Simulation summary

PBE0-D3(BJ)/SMD//B3LYP-D4 predicts that the Si–N bond-breaking reaction between OH⁻ and a cluster mimicking silicon nitride (Si(OH)3-NH2) under aqueous conditions (6 extra explicit H2O, [etchant] = 1 M, associative pathway) (remark: this method missed its lab check; the change with temperature is unreliable; ωB97M-V's Si-N barriers are far below those from measured etch rates) has a lg(k/s⁻¹) per bond from Eyring theory at 80 °C and c(etchant) = 1 mol/L of 5.0.
r2SCAN-D4/SMD//B3LYP-D4 gives the reaction of the F⁻ anion with the silicon nitride model compound Si(OH)3-NH2 to break the Si–N bond under aqueous conditions (6 extra explicit H2O, [etchant] = 1 M, associative pathway) (remark: this method missed its lab check; the change with temperature is unreliable; ωB97M-V's Si-N barriers are far below those from measured etch rates) a lg(k/s⁻¹) per bond from Eyring theory at 80 °C and c(etchant) = 1 mol/L of 7.2.
PBE0-D3(BJ)/SMD//B3LYP-D4 predicts that NH4⁺-assisted Si–Ge cleavage by aqueous HF2⁻ in the SiH(GeH3)2-GeH3 model of SiGe (extra explicit H2O: 3, etchant: 1 mol/L, preassociated, mechanism: associative) (remark: this method missed its lab check; the change with temperature is unreliable; ωB97M-V's barriers for Ge and SiGe are far above those from measured etch rates) has a log10 k (Eyring, per bond, k in s⁻¹, 80 °C, 1 M preassociated etchant) of -4.1.
ωB97M-V/C-PCM//B3LYP-D4 predicts that the Si–O bond-breaking reaction between H3PO4 and Si(OH)F2-OH with participation of H3O⁺ under aqueous conditions (extra explicit H2O: 3, etchant: 1 mol/L, preassociated, mechanism: associative) (remark: this method missed its lab check; the change with temperature is unreliable) has a log10 k (Eyring, per bond, k in s⁻¹, 80 °C, 1 M preassociated etchant) of 2.9 and a log10 k (Eyring, per bond, k in s⁻¹, 160 °C, 1 M preassociated etchant) of 2.7.